Calculated properties

DFT (LDA) run on palladium selenite, 2D sheet, -1.5% biaxial strain in its plane finished: electron affinity = 4.38 eV
rev-vdW-DF2 run on NaSbSeTe, 2D sheet, +2.4% uniaxial strain along a shortest lattice vector finished: electron affinity = 4.62 eV
DFT-PBEsol run on Sb₃ScSe₂Te₄, 2D sheet, +4.8% uniaxial strain in its plane, at right angles to a shortest lattice vector, other dimensions held (remark: doubtful) finished: electron affinity = 4.35 eV
DFT (r2SCAN) run on CdI2, sheet, +1% biaxial strain in its plane finished: electron affinity = 3.80 eV
RPBE run on Ga₃SeTe₂, 2D sheet (remark: doubtful) finished: electron affinity = 3.66 eV
DFT-PBE run on HfSSe, sheet (remark: doubtful) finished: electron affinity = 4.92 eV
PBEsol+D3 run on arsenic(III) sulfide, 2D sheet finished: electron affinity = 3.84 eV
DFT (LDA) run on HfSSe₅Sn₂, 2D sheet, +1.5% biaxial strain in its plane finished: electron affinity = 5.84 eV
DFT-PBEsol run on GeSSb₂Te₃, 2D sheet (remark: doubtful) finished: electron affinity = 4.45 eV
hybrid DFT (HSE06) run on chromium trichloride, 2D sheet finished: electron affinity = 4.27 eV
RPBE run on SnPtTe4, sheet finished: electron affinity = 4.70 eV
DFT-PBE run on CrO₆W, 2D sheet, +2% biaxial strain in its plane (remark: doubtful) finished: electron affinity = 8.19 eV